First-principles data

Task: estimate the DFT (PBEsol) result for neutral C at an interstitial site (C$_{\mathrm{i}}$) in tetragonal BaMg$_2$InGa in I4mm (25-atom host supercell, chemical potentials taken from the elemental phases).
Answer: energy of formation 2.05 eV

Task: estimate the DFT (PBEsol) result for a (001) film of GdP (about 8 Å thick, with La for the outermost Gd).
Answer: computed band gap 0.00 eV

Task: estimate the SevenNet-0 (machine-learned potential) result for rhombohedral Mo$_6$Cr$_7$ in R-3m (remark: without LO-TO splitting).
Answer: highest optical phonon frequency at Γ 331 cm-1

Q: What does MACE-MPA-0 (machine-learned potential) give for Hg substituting for Bi (site 1 of 2) in GeBi4Te7 in P-3m1 (1 in 12) (remark: doubtful: it includes the strain energy of another functional's geometry)?
A: The energy of substitution is 0.58 eV.

Q: What does DFT (r2SCAN) give for a Mo atom occupying a Cu lattice site (Mo$_{\mathrm{Cu}}$) in delafossite YCuO$_2$ in R-3m (1 in every 13 substituted) (remark: doubtful: two programs disagree under PBEsol)?
A: The largest on-site spin moment is 2.479 Bohr magnetons.

Q: What does r2SCAN+rVV10 give for Au substituting for Ni in L12 PtNi3 in Pm-3m (1 in 24)?
A: The near-Fermi-level density of states (DOS, window half-width ≈ 0.4 eV) is 1.108 states/eV per atom, the spin polarisation near the Fermi level is -71.54 %, the total magnetic moment per cell is 22.4 Bohr magnetons and the largest on-site spin moment is 0.925 Bohr magnetons.

Task: estimate the DFT-LDA result for Mg3Ge2 in P43212.
Answer: near-Fermi-level density of states (DOS, window half-width ≈ 0.4 eV) 0.311 states/eV per atom

Task: estimate the r2SCAN+SOC result for a P atom occupying a C lattice site (P$_{\mathrm{C}}$) (site 2 of 2) in orthorhombic HfTi$_7$C$_2$N$_2$ in Pmm2 (1 in every 8 substituted) (remark: doubtful: it includes the strain energy of another functional's geometry).
Answer: energy of substitution 0.56 eV

Q: What does DFT (r2SCAN) give for C substituting for O (site 4 of 5) in monoclinic InVO4 in C2/m (1 in 16)?
A: The energy of substitution is 7.35 eV.

Q: What does DFT (PBEsol) give for Ag2CdGeSe2Te2 in Fmm2 (remark: without LO-TO splitting)?
A: The highest optical phonon frequency at Γ is 238 cm-1.

Task: estimate the DFT (PBEsol) result for tetragonal Ca$_2$RhPd$_3$Ge$_4$ in P-4m2.
Answer: C$_{33}$ 166.2 GPa, C$_{44}$ 41.96 GPa and Hill-averaged Poisson ratio 0.345

Task: estimate the SG4 result for a neutral vacant Ca site (Va$_{\mathrm{Ca}}$) in cubic Ca$_3$Ir$_4$Ge$_4$ in I-43m (supercell size: 33 atoms).
Answer: near-Fermi-level density of states (DOS, window half-width ≈ 0.4 eV) 0.446 states/eV per atom

Q: What does DFT (PBEsol) give for hexagonal DyY$_3$Ni$_2$Ge$_6$ in P6/mmm?
A: The magnetization M is 0.39 μB per atom.

Q: What does DFT (r2SCAN) give for a Ni atom occupying a Co lattice site (Ni$_{\mathrm{Co}}$) in orthorhombic BaCoGa$_4$ in Pmma (1 in every 4 substituted)?
A: The energy of substitution is -0.52 eV.

Q: What does DFT (PBEsol) give for a neutral vacant Ga site (Va$_{\mathrm{Ga}}$) (site 1 of 4) in tetragonal Sc$_2$TiGa$_9$ in P4/mmm (supercell size: 24 atoms)?
A: The near-Fermi-level density of states (DOS, window half-width ≈ 0.4 eV) is 0.367 states/eV per atom.

Task: estimate the hybrid DFT (HSE06) result for a monoclinic CsBC$_2$F$_8$(010) slab in P2$_1$/m (t$_{film}$ = 7.5 Å).
Answer: ionization potential (IP) 8.67 eV

Task: estimate the MS1 result for a Bi atom occupying a Sb lattice site (Bi$_{\mathrm{Sb}}$) in rhombohedral Al$_2$AsSb in R-3m (1 in every 13 substituted).
Answer: near-Fermi-level density of states (DOS, window half-width ≈ 0.4 eV) 0.341 states/eV per atom

Q: What does DFT (PBEsol) give for orthorhombic TiTaMo$_2$ in Cmcm?
A: The θ$_D$ from elastic constants is 276.0 K.

Task: estimate the DFT-LDA result for a Ga atom occupying an Al lattice site (Ga$_{\mathrm{Al}}$) (site 1 of 2) in monoclinic In$_2$Al$_3$N$_5$ in C2 (1 in every 9 substituted).
Answer: computed largest gap near E$_F$ 1.760 eV and computed HOMO-LUMO gap 1.760 eV

Q: What does DFT (r2SCAN) give for a tetragonal YScIn$_2$N$_4$(100) slab in I-4m2 (t$_{film}$ = 11.8 Å)?
A: The average nearest-neighbor distance ⟨d$_{NN}$⟩ is 2.264 Å, the slab thickness d between the centres of the outermost atoms is 9.539 Å and the shortest interatomic distance d$_{min}$ is 2.209 Å.

Q: What does TASK give for monoclinic CuAlTe$_2$ in Pm?
A: The electron band mass is 0.62 m0.

Q: What does HISS give for tetragonal TiIrCoGe in I-4m2?
A: The computed HOMO-LUMO gap is 0.000 eV.

Task: estimate the r2SCAN+D3(BJ) result for Al3In3SSeTe4 in Cm, monoclinic.
Answer: cell volume per atom 31.7 A^3/atom

Q: What does rev-vdW-DF2 give for a 2D sheet of rhombohedral Ga$_2$SeS in R3m (4-layer stack)?
A: The hole effective mass m$_h$* harmonically averaged over directions is 3.585 m0.

Q: What does DFT (r2SCAN) give for Ag substituting for Pt (next to 12 Pt) in Pt7Cu in Fm-3m (1 in 28)?
A: The a-axis length is 7.814 Å, the doped-site bond distance d$_{avg}$, averaged over the 12 nearest neighbours is 2.773 Å and the atomic volume change ΔΩ/Ω$_0$ is 0.330 %.

Q: What does DFT (PBEsol) give for tetragonal RuPt$_2$ in I4/mmm?
A: The cell volume per atom is 14.5 A^3/atom.

Q: What does DFT (r2SCAN) give for tetragonal Sc$_3$PtNi$_2$ in P4/mmm?
A: The a-axis length is 3.193 Å, the unit-cell edge length c is 9.605 Å, the ρ is 7.587 g/cm^3, the average nearest-neighbor distance ⟨d$_{NN}$⟩ is 2.749 Å and the shortest interatomic distance d$_{min}$ is 2.730 Å.

Q: What does SOGGA give for a neutral vacant Na site (Va$_{\mathrm{Na}}$) (site 2 of 2) in monoclinic NaYO$_2$ in C2/c (32-atom host supercell, chemical potentials taken from the elemental phases) (remark: doubtful: it includes the strain energy of another functional's geometry)?
A: The energy of formation is 3.88 eV.

Q: What does HISS give for a monoclinic Ti$_2$HgBr$_4$(010) slab in C2/m (t$_{film}$ = 6.9 Å)?
A: The computed band gap is 1.56 eV.

Q: What does DFT (r2SCAN) give for the (100) surface of orthorhombic LaTiO3 in Pnma (8.4 Å film)?
A: The surface energy γ is 1.28 J m-2.

Task: estimate the B3LYP result for Cl substituting for O in Cs3MoO3F3 in R3 (1 in 9) (remark: doubtful: differences from other cells or methods may come from unequal k-meshes, smearings or other settings).
Answer: largest on-site spin moment 0.488 Bohr magnetons

Q: What does DFT-LDA give for a tetragonal V$_7$Si(100) slab in I4/mmm (t$_{film}$ = 10.5 Å)?
A: The computed band gap is 0.00 eV.